Calculated properties

Calculations on La2Sb2Te3 (space group R-3m) with optB88-vdW yield an electronic DOS in a window of about ±0.2 eV centered on the Fermi energy of 0.883 states/eV per atom.

With HSE12, we obtain for cubic SrMg2La (space group Fm-3m) an electronic DOS in a window of about ±0.2 eV centered on the Fermi energy of 0.679 states/eV per atom and a Fermi velocity averaged over the Fermi surface of 5.050 10⁵ m/s.